Simulation summary

Compound, Case, Method, Remark, Result
saddle point for F diffusing into stepped Rh(211), "the most weakly bound atom of an adsorbed layer of 5.6 F atoms/nm² (4 per cell), with the others left on the surface, between its most stable site up to 2.15 Å deep and that 2.15 to 4.3 Å deep", rev-vdW-DF2, the saddle leads to a state with a displaced host atom, height h of F above the top atoms of the bare surface -2.77 Å; F–Rh nearest-neighbour distance 2.04 Å; distance d_F–F to the nearest neighbouring F of the overlayer 4.55 Å; Bader charge on F -0.65 e
TS geometry for migration of atomic fluorine into the NiSi(111) surface terminated by both Ni and Si, "axes b < a < c, the most weakly bound atom of an adsorbed layer of 5.2 F atoms/nm² (4 per cell), with the others left on the surface, between its most stable site up to 2.15 Å deep and that 2.15 to 4.3 Å deep", rev-vdW-DF2, -, height h of F above the top atoms of the bare surface -3.07 Å; F–Si nearest-neighbour distance 1.71 Å; F–Ni nearest-neighbour distance 1.90 Å; distance d_F–F to the nearest neighbouring F of the overlayer 4.96 Å
atomic F on the Cu(100) surface, "1.7 F atoms/nm², most stable site", rev-vdW-DF2, "has an imaginary mode, so a lower structure may lie near", height h of F above the top atoms of the bare surface 1.53 Å; F–Cu nearest-neighbour distance 1.97 Å; Bader charge on F -0.69 e
transition state for F diffusion into Si-terminated ZrSi2(021), "axes c < a < b, the most weakly bound atom of an adsorbed layer of 4.9 F atoms/nm² (3 per cell), with the others left on the surface, between its most stable site on the surface and that up to 2.58 Å deep", rev-vdW-DF2, the saddle leads to a state with another adatom moved, height h of F above the top atoms of the bare surface -1.92 Å; F–Si nearest-neighbour distance 1.73 Å; F–Zr nearest-neighbour distance 2.17 Å; distance d_F–F to the nearest neighbouring F of the overlayer 3.70 Å; Bader charge on F -0.96 e
saddle point for F diffusing into stepped Mo(321), "the most weakly bound atom of an adsorbed layer of 10.8 F atoms/nm² (6 per cell), with the others left on the surface, between its most stable site on the surface and that up to 2.15 Å deep", rev-vdW-DF2, -, height h of F above the top atoms of the bare surface -2.69 Å; F–Mo nearest-neighbour distance 2.04 Å; distance d_F–F to the nearest neighbouring F of the overlayer 3.48 Å; Bader charge on F -0.81 e